{"compound": "reaction Ti(N(CH3)2)* + H* → Ti* + HN(CH3)2* on Si-terminated C54-TiSi2(111)", "method": "optB88-vdW//rev-vdW-DF2", "remark": "the same calculation in rev-vdW-DF2 missed its lab check; only an estimate, as no saddle converged", "activation energy relative to the separately adsorbed reactants [eV]": 1.22}
{"compound": "amorphous In-Ga oxide (In:Ga = 3:1)", "system": "O atom (bonded to 1 In and 2 Ga; 2.74 Å from the defect) at interstitial H (charge -1; as a hydroxyl; nearest metals In at 2.6 Å, Ga at 2.8 Å, Ga at 2.8 Å, In at 2.9 Å and Ga at 3.0 Å)", "method": "r2SCAN meta-GGA", "remark": "not checked against measurements; a learned potential made the glass; it may ionize in a larger cell; metals trap two of the electrons, and in HSE06 such forms are almost never as stable as charge +1; without the cell's charged background, about 0.2 eV higher per unit of positive charge; with the core hole its sign may differ", "O 1s binding energy shift in the initial-state approximation, relative to the O mean in the pristine film [eV]": 0.39, "O 1s binding energy shift without final-state effects, relative to the same atom in the absence of the defect [eV]": -0.03}
{"compound": "W", "space_group": "Pm-3n", "system": "interstitial F, most stable site, F next to 5 W, F taken from F2 gas", "method": "PBEsol on rescaled r²SCAN geometries", "remark": "not checked against measurements", "heat of solution without zero-point correction [eV]": 2.04, "solution energy including r2SCAN zero-point energy [eV]": 2.08}
{"compound": "Ni5Al3", "space_group": "Cmmm", "system": "0.2 at.% excess Ni, with the a axis shorter than b", "method": "r²SCAN + transition-state theory with r²SCAN vibrations", "remark": "this method missed its lab check on diffusion in compounds; a lower path may exist", "diffusion activation energy Q of Ni in the c direction at 300 °C (net atomic transport, not tracer) [eV]": 3.16, "log10 D_Ni (cm²/s) at 100 °C, ∥ c, net transport, not tracer": -42.9, "log10 D_Ni (cm²/s) at 300 °C, ∥ c, net transport, not tracer": -28.5, "log10 D_Ni (cm²/s) at 400 °C, ∥ c, net transport, not tracer": -24.3, "frequency factor D0 for net transport of nickel along c, as distinct from tracer diffusion [cm²/s]": 0.2, "activation volume for net-transport (non-tracer) diffusion of Ni along the c axis [atomic volumes]": 0.86}
{"compound": "the reaction SiH3Cl* → SiH2Cl* + H* on Si-terminated hexagonal MoSi2(10-11)", "method": "optB88-vdW//rev-vdW-DF2", "remark": "the same calculation in rev-vdW-DF2 missed its lab check; the saddle is mainly another motion than the bond's breaking; further bonds break past the saddle", "activation barrier relative to the adsorbed reactant [eV]": 0.28, "apparent activation energy relative to the gas-phase reactant [eV]": -0.13}
{"compound": "aqueous-phase oxidative attack of H2O2 on the Ge–Ge bond of a GeHF2-GeH3 cluster representing germanium", "system": "3 additional explicit water molecules, 1 M etchant, stepwise oxidation", "method": "LC-ωPBE-D3(BJ)/SMD//B3LYP-D4", "remark": "this method missed its lab check; ωB97M-V's barriers for Ge and SiGe are far above those from measured etch rates", "Gibbs free energy of activation ΔG‡ at 25 °C for the greatest climb from the reactants or any previously reached minimum [kJ mol⁻¹]": 140.4, "log₁₀(k_TST/s⁻¹) per bond (25 °C, [etchant] = 1 M)": -11.8}
{"compound": "bare Mo(110)", "system": "reaction Mo(PhEt)2 → C16H19Mo* + H* (by C-H scission; Mo(PhEt)2 = bis(ethylbenzene)molybdenum) at a full inhibitor layer of acetylacetone (enol) (bound by Hacac → C5H7O2* + ½ H2; 3.3 per nm²), 1.54 nm² cell", "method": "rev-vdW-DF2//r²SCAN+rVV10", "remark": "not checked against measurements", "apparent activation energy relative to the separated reactants [eV]": 1.78, "activation barrier relative to the adsorbed state [eV]": 2.42, "ΔETS, inhibited minus uninhibited surface, each at its best site [eV]": 4.87, "ΔEr for forming the adsorbed products from the non-interacting reactants [eV]": 0.92}
{"compound": "orthorhombic Hf0.5Zr0.5O2 between W(001) electrodes with 6.0 more O per nm²", "system": "W atom (bonded to 1 O at 2.16 Å and 10 W at 2.73 to 3.28 Å; bonded to the added O; 3.1 Å into the electrode from the electrode's outer plane that the polarization points towards) at interstitial O (3.0 Å into the electrode from the electrode's outer plane that the polarization points towards) in a stack", "method": "LAK ΔSCF on r²SCAN geometries", "remark": "atoms' shifts narrowly missed their lab check; one small model of the interface; the stack has a lower, rebuilt form", "defect-induced shift in the W 4f binding energy of the same atom [eV]": 0.37}